With MS2, we obtain for tetragonal MnRuGa2 in No. 123 a density of states within about 0.2 eV of the Fermi level of 0.438 states/eV per atom, a mean Fermi velocity of 4.365 10⁵ m/s, a spin polarisation near the Fermi level of -24.24 % and a largest spin moment on one atom of 2.712 μB.
With r²SCAN, we obtain for B2 ErCd a density of states within about 0.2 eV of the Fermi level of 1.807 states/eV per atom, a mean Fermi velocity of 1.983 10⁵ m/s, a spin polarisation near the Fermi level of -63.80 % and a largest spin moment on one atom of 2.725 μB.
With LAK, we obtain for orthorhombic PdAuSn8 in No. 21 (remark: doubtful) a density of states within about 0.2 eV of the Fermi level of 0.354 states/eV per atom.
With GGA-PBEsol, we obtain for CrH2 in Fm-3m (remark: not the ground state) a density of states within about 0.2 eV of the Fermi level of 0.643 states/eV per atom, a mean Fermi velocity of 3.239 10⁵ m/s, a spin polarisation near the Fermi level of -3.15 % and a resistivity times mean free path, ρλ (mean over directions) of 4.922 10⁻¹⁶ Ω m².
With GGA-PBE, we obtain for rhombohedral HgPtAs2 in No. 160 a density of states within about 0.2 eV of the Fermi level of 0.532 states/eV per atom and a mean Fermi velocity of 6.080 10⁵ m/s.
With WC, we obtain for Ba2TiRuO6 in Amm2 a density of states within about 0.2 eV of the Fermi level of 0.383 states/eV per atom and a spin polarisation near the Fermi level of 17.56 %.
Calculations on tetragonal YPbPS in No. 123 with r²SCAN yield a density of states within about 0.2 eV of the Fermi level of 0.040 states/eV per atom.
Calculations on HfMo2 in Fd-3m (+0.5% uniaxial strain along [110]) with GGA-PBEsol yield a density of states within about 0.2 eV of the Fermi level of 0.519 states/eV per atom, an energy relative to the unstrained cell of 0.257 meV/atom and a uniaxial stress, positive in tension of 1.012 GPa.